First-principles data

We ran LAK on r²SCAN geometries on an O atom (bonded to 3 In and 1 Ga at 1.88 to 2.37 Å) in amorphous indium gallium zinc oxide with an atomic ratio of In:Ga:Zn = 2:1:3 (pristine structure from quench run 4) (remark: such values missed their lab check; a learned potential made the glass; the sign means little, as η is near 1) and found that its C_Q (e²qQ/h) of ¹⁷O is 2.04 MHz.
When an O atom (bonded to 2 In and 2 Ga at 1.87 to 2.33 Å) in amorphous In-Ga-O with In:Ga = 1:1 (pristine structure from quench run 7) is calculated with r²SCAN with semicore states (remark: such values missed their lab check; a learned potential made the glass), the C_Q (e²qQ/h) of ¹⁷O is 3.62 MHz.
We ran LAK on r²SCAN geometries on an O atom (bonded to 3 In and 1 Zn; 3.73 Å from the defect) at interstitial H (charge -1; as a hydroxyl; nearest metals In at 2.3 Å, Zn at 2.5 Å, In at 2.5 Å, In at 2.7 Å and Zn at 3.0 Å) in amorphous In-Ga-Zn oxide (In:Ga:Zn = 5:1:3) (remark: such values missed their lab check; a learned potential made the glass; metals trap two of the electrons, and in HSE06 such forms are almost never as stable as charge +1; includes a lasting rearrangement of the glass) and found that its C_Q (e²qQ/h) of ¹⁷O is 4.46 MHz.
When an O atom (bonded to 1 In and 3 Ga; 2.48 Å from the defect) at an O vacancy holding one H (charge -1; as H on metal; the missing O was bonded to 1 In, 1 Ga and 2 Zn; nearest metals Zn at 1.9 Å, Zn at 2.0 Å, Ga at 2.2 Å, In at 2.2 Å and Ga at 3.4 Å) in amorphous indium gallium zinc oxide with an atomic ratio of In:Ga:Zn = 1:4:1 is calculated with r2SCAN (remark: such values missed their lab check; a learned potential made the glass; metals trap two of the electrons, and in HSE06 such forms are almost never as stable as charge +1; includes a lasting rearrangement of the glass), the C_Q (e²qQ/h) of ¹⁷O is 4.23 MHz and the asymmetry parameter of the nuclear quadrupole interaction is 0.42.
We ran r²SCAN with semicore states on an O atom (bonded to 1 In and 3 Ga at 1.90 to 2.22 Å) in amorphous indium gallium zinc oxide with an atomic ratio of In:Ga:Zn = 3:2:1 (pristine structure from quench run 4) (remark: such values missed their lab check; a learned potential made the glass) and found that its C_Q (e²qQ/h) of ¹⁷O is 3.89 MHz.
We ran LAK on r²SCAN geometries on an O atom (bonded to 3 In and 1 Zn; 1.68 Å from the defect) at interstitial H (charge -1; as a hydroxyl; nearest metals In at 2.6 Å, Zn at 2.6 Å, Zn at 2.6 Å, In at 2.7 Å and In at 2.8 Å) in amorphous indium gallium zinc oxide with an atomic ratio of In:Ga:Zn = 2:1:2 (remark: such values missed their lab check; a learned potential made the glass; it may ionize in a larger cell; metals trap two of the electrons, and in HSE06 such forms are almost never as stable as charge +1; the sign means little, as η is near 1) and found that its C_Q (e²qQ/h) of ¹⁷O is -2.37 MHz.
When an O atom (bonded to 1 Ga and 3 Zn; 3.73 Å from the defect) at an O vacancy (charge +2; the missing O was bonded to 1 Ga and 3 Zn; nearest metals Ga at 1.8 Å, Zn at 2.2 Å, Zn at 2.3 Å, Zn at 2.3 Å and Zn at 3.1 Å) in amorphous Ga-Zn oxide (Ga:Zn = 1:2) is calculated with r2SCAN (remark: such values missed their lab check; a learned potential made the glass), the C_Q (e²qQ/h) of ¹⁷O is 2.36 MHz and the asymmetry parameter of the nuclear quadrupole interaction is 0.64.
We ran HSE06 on r²SCAN geometries on an O atom (bonded to 2 In and 2 Ga; to 2 In and 1 Ga without the defect; 3.20 Å from the defect) at an O vacancy (charge 0; the missing O was bonded to 2 In and 1 Ga; nearest metals Ga at 1.6 Å, In at 1.7 Å, In at 2.7 Å, In at 2.9 Å and Ga at 3.4 Å) in amorphous In-Ga-O with In:Ga = 1:2 (remark: such values missed their lab check; a learned potential made the glass) and found that its C_Q (e²qQ/h) of ¹⁷O is 2.85 MHz.
When an O atom (bonded to 3 In and 1 Ga at 2.00 to 2.34 Å) in amorphous indium gallium zinc oxide with an atomic ratio of In:Ga:Zn = 10:1:1 (pristine structure from quench run 6) is calculated with r²SCAN with semicore states (remark: such values missed their lab check; a learned potential made the glass), the C_Q (e²qQ/h) of ¹⁷O is -2.68 MHz.
When an O atom (bonded to 1 Ga and 3 Zn at 1.85 to 2.40 Å) in amorphous Ga-Zn oxide (Ga:Zn = 1:5) (defect-free, quenched sample 5) is calculated with r²SCAN with semicore states (remark: such values missed their lab check; a learned potential made the glass), the C_Q (e²qQ/h) of ¹⁷O is 3.56 MHz.
We ran HSE06 on r²SCAN geometries on an O atom (neighbours Ga at 1.85 Å (which has 4 O), Ga at 1.89 Å (4 O), Ga at 1.98 Å (5 O), In at 2.49 Å (6 O); 2.43 Å from the defect) at an O vacancy (charge +2; the missing O was bonded to 1 In, 2 Ga and 1 Zn; nearest metals In at 2.0 Å, Ga at 2.3 Å, Zn at 2.4 Å, Ga at 2.4 Å and In at 2.7 Å) in amorphous indium gallium zinc oxide with an atomic ratio of In:Ga:Zn = 1:3:2 (remark: such values missed their lab check; a learned potential made the glass; includes a lasting rearrangement of the glass) and found that its C_Q (e²qQ/h) of ¹⁷O is 3.81 MHz and its asymmetry parameter of the nuclear quadrupole interaction is 0.29.
We ran HSE06 on r²SCAN geometries on an O atom (bonded to 3 Ga; 3.70 Å from the defect) at an O vacancy (charge 0; the missing O was bonded to 3 Ga; nearest metals Ga at 1.2 Å, Ga at 1.7 Å, Ga at 2.6 Å, Ga at 3.1 Å and Ga at 3.1 Å) in amorphous Ga-Zn-O with Ga:Zn = 5:1 (remark: such values missed their lab check; a learned potential made the glass; includes a lasting rearrangement of the glass) and found that its C_Q (e²qQ/h) of ¹⁷O is 4.52 MHz.
When an O atom (bonded to 3 Ga; 2.88 Å from the defect) at an O vacancy holding two H (charge 0; as two H on metals; the missing O was bonded to 2 Ga and 1 Zn; nearest metals Ga at 1.7 Å, Zn at 1.8 Å, Ga at 2.1 Å, Ga at 3.0 Å and Ga at 3.3 Å) in amorphous Ga-Zn-O with Ga:Zn = 2:1 is calculated with r2SCAN (remark: such values missed their lab check; a learned potential made the glass), the C_Q (e²qQ/h) of ¹⁷O is 4.22 MHz and the asymmetry parameter of the nuclear quadrupole interaction is 0.21.
We ran LAK on r²SCAN geometries on an O atom (bonded to 1 In, 1 Ga and 1 Zn; 2.90 Å from the defect) at an O vacancy (charge 0; the missing O was bonded to 1 In and 2 Ga; nearest metals Ga at 1.5 Å, Ga at 1.6 Å, In at 2.3 Å, Zn at 2.9 Å and Zn at 2.9 Å) in amorphous indium gallium zinc oxide with an atomic ratio of In:Ga:Zn = 1:2:1 (remark: such values missed their lab check; a learned potential made the glass) and found that its C_Q (e²qQ/h) of ¹⁷O is 3.10 MHz.
We ran LAK on r²SCAN geometries on an O atom (bonded to 2 In, 1 Ga and 1 Zn; 3.98 Å from the defect) at interstitial H (charge +1; as a hydroxyl; nearest metals Ga at 2.4 Å, In at 2.6 Å, Ga at 2.6 Å, In at 2.9 Å and In at 2.9 Å) in amorphous indium gallium zinc oxide with an atomic ratio of In:Ga:Zn = 3:1:1 (remark: such values missed their lab check; a learned potential made the glass) and found that its C_Q (e²qQ/h) of ¹⁷O is -2.13 MHz.
When an O atom (bonded to 3 In and 1 Ga; 2.65 Å from the defect) at an O vacancy holding one H (charge -1; as H on metal; the missing O was bonded to 2 In and 1 Ga; nearest metals In at 1.6 Å, Ga at 1.8 Å, In at 2.2 Å, In at 3.5 Å and In at 3.5 Å) in amorphous In-Ga-O with In:Ga = 2:1 is calculated with r2SCAN (remark: such values missed their lab check; a learned potential made the glass; it may ionize in a larger cell; metals trap two of the electrons, and in HSE06 such forms are almost never as stable as charge +1), the C_Q (e²qQ/h) of ¹⁷O is 2.21 MHz and the asymmetry parameter of the nuclear quadrupole interaction is 0.77.
When an O atom (bonded to 2 Ga and 1 Zn; 3.38 Å from the defect) at an O vacancy (charge +2; the missing O was bonded to 2 Ga and 1 Zn; nearest metals Zn at 1.8 Å, Ga at 2.0 Å, Ga at 2.4 Å, Ga at 3.0 Å and Zn at 3.2 Å) in amorphous Ga-Zn-O with Ga:Zn = 1:1 is calculated with LAK on r²SCAN geometries (remark: such values missed their lab check; a learned potential made the glass), the C_Q (e²qQ/h) of ¹⁷O is 5.37 MHz.
When an O atom (bonded to 1 In, 1 Ga and 1 Zn at 1.82 to 2.11 Å) in amorphous indium gallium zinc oxide with an atomic ratio of In:Ga:Zn = 1:1:2 (pristine structure from quench run 7) is calculated with LAK on r²SCAN geometries (remark: such values missed their lab check; a learned potential made the glass), the C_Q (e²qQ/h) of ¹⁷O is 4.32 MHz.
We ran r2SCAN on an O atom (bonded to 1 In, 1 Ga and 1 Zn; 3.98 Å from the defect) at an O vacancy (charge +2; the missing O was bonded to 1 In and 2 Ga; nearest metals Ga at 2.4 Å, In at 2.5 Å, Ga at 3.4 Å, In at 3.4 Å and Ga at 3.4 Å) in amorphous indium gallium zinc oxide with an atomic ratio of In:Ga:Zn = 2:3:1 (remark: such values missed their lab check; a learned potential made the glass; includes a lasting rearrangement of the glass) and found that its C_Q (e²qQ/h) of ¹⁷O is 5.61 MHz and its asymmetry parameter of the nuclear quadrupole interaction is 0.07.
When an O atom (bonded to 3 In and 1 Zn at 2.08 to 2.24 Å) in amorphous In-Ga-Zn oxide (In:Ga:Zn = 1:3:6) (defect-free, quenched sample 7) is calculated with r²SCAN with semicore states (remark: such values missed their lab check; a learned potential made the glass), the C_Q (e²qQ/h) of ¹⁷O is -3.02 MHz.
When an O atom (bonded to 3 In; 3.39 Å from the defect) at interstitial H (charge -1; as H on metal; nearest metals In at 1.7 Å, In at 2.2 Å, In at 2.6 Å, In at 2.8 Å and In at 2.9 Å) in amorphous In2O3 is calculated with r2SCAN (remark: such values missed their lab check; a learned potential made the glass; usually not the lowest form at this charge), the C_Q (e²qQ/h) of ¹⁷O is 6.58 MHz and the asymmetry parameter of the nuclear quadrupole interaction is 0.50.
We ran LAK on r²SCAN geometries on an O atom (bonded to 2 Ga and 2 Zn; 3.15 Å from the defect) at interstitial H (charge -1; as H on metal; nearest metals Zn at 1.8 Å, Ga at 1.8 Å, Zn at 2.2 Å, Zn at 2.5 Å and Zn at 2.7 Å) in amorphous In-Ga-Zn oxide (In:Ga:Zn = 1:1:4) (remark: such values missed their lab check; a learned potential made the glass; usually not the lowest form at this charge) and found that its C_Q (e²qQ/h) of ¹⁷O is 0.99 MHz.
We ran HSE06 on r²SCAN geometries on an O atom (bonded to 1 In and 3 Zn; 3.48 Å from the defect) at an O vacancy (charge 0; the missing O was bonded to 1 In and 2 Zn; nearest metals Zn at 1.7 Å, In at 1.8 Å, Zn at 2.4 Å, In at 3.5 Å and In at 3.5 Å) in amorphous In-Zn-O with In:Zn = 2:1 (remark: such values missed their lab check; a learned potential made the glass; includes a lasting rearrangement of the glass) and found that its C_Q (e²qQ/h) of ¹⁷O is -3.79 MHz.
When an O atom (bonded to 2 Ga; to 3 Ga without the defect; 2.46 Å from the defect) at an O vacancy holding one H (charge -1; as H on metal; the missing O was bonded to 3 Ga; nearest metals Ga at 1.7 Å, Ga at 1.8 Å, Ga at 2.2 Å, In at 3.2 Å and Ga at 3.4 Å) in amorphous In-Ga oxide (In:Ga = 1:5) is calculated with r2SCAN (remark: such values missed their lab check; a learned potential made the glass; metals trap two of the electrons, and in HSE06 such forms are almost never as stable as charge +1), the C_Q (e²qQ/h) of ¹⁷O is -4.92 MHz and the asymmetry parameter of the nuclear quadrupole interaction is 0.63.